According to DFT-r2SCAN, InAs (F-43m) with Pb replacing 3.12% of the In atoms (5.6×10²⁰ cm⁻³) (periodically arranged neutral impurities, cell dimensions from r2SCAN+rVV10 for the undoped crystal, no spin-orbit interaction) (remark: not checked against measurements; its carriers are neither clearly free nor bound) has a local magnetic moment of Pb of 0.01 Bohr magnetons and a magnetic moment on the atoms neighboring Pb of 0.04 Bohr magnetons.